Computed values

## W3Mo3Pt2 in P4mm, Ga substituting for Pt (next to 4 Mo and 8 W), 1 in 8
DFT-PBEsol results
electronic density of states near the Fermi level (within about 0.4 eV): 0.741 states/eV per atom

## TaWMoSe6 in Cm
DFT-HSE06 results
electronic density of states near the Fermi level (within about 0.4 eV): 0.262 states/eV per atom

## YCu<sub>4</sub>Ga in Cmmm
r2SCAN-L results
electronic density of states near the Fermi level (within about 0.4 eV): 0.477 states/eV per atom

## ordered Hf<sub>0.5</sub>Ti<sub>0.5</sub>Zn in Fm-3m
vdW-DF-cx results
electronic density of states near the Fermi level (within about 0.4 eV): 0.628 states/eV per atom

## TiSnTaS<sub>6</sub> in Cm, neutral vacant S site (Va<sub>S</sub>) (next to 2 Sn and 1 Ti), 27-atom cell
DFT-r2SCAN results
electronic density of states near the Fermi level (within about 0.4 eV): 0.273 states/eV per atom

## Hf<sub>2</sub>Zr<sub>2</sub>Ni<sub>3</sub>As<sub>8</sub> in P-4m2, Pb dopant on an As site (Pb<sub>As</sub>) (site 4 of 4), 12.5% Pb
DFT-PBEsol results
electronic density of states near the Fermi level (within about 0.4 eV): 0.498 states/eV per atom

## ZrNbSb in I4/mmm, neutral vacant Sb site (Va<sub>Sb</sub>), 30-atom cell
DFT-PBEsol results
electronic density of states near the Fermi level (within about 0.4 eV): 0.658 states/eV per atom

## Cr in Pm-3n, substitutional Y (Y<sub>Cr</sub>) (12-fold site), 1 in 32
DFT-PBEsol results
electronic density of states near the Fermi level (within about 0.4 eV): 0.965 states/eV per atom

## VCuZn<sub>6</sub> in P4/mmm
BEEF-vdW results
electronic density of states near the Fermi level (within about 0.4 eV): 0.453 states/eV per atom

## TaWO<sub>4</sub> in Cm
r2SCAN+D3(BJ) results
remark: doubtful: the average over energy may be far from the value at the Fermi level itself, and can even change the other way
electronic density of states near the Fermi level (within about 0.4 eV): 0.367 states/eV per atom

## L12 VCo<sub>3</sub>, Sb dopant on a Co site (Sb<sub>Co</sub>), 1 in 24
DFT-r2SCAN results
electronic density of states near the Fermi level (within about 0.4 eV): 0.795 states/eV per atom

## Sc<sub>2</sub>PdGa<sub>3</sub> in P6<sub>3</sub>/mmc
DFT-HSE06 results
electronic density of states near the Fermi level (within about 0.4 eV): 0.585 states/eV per atom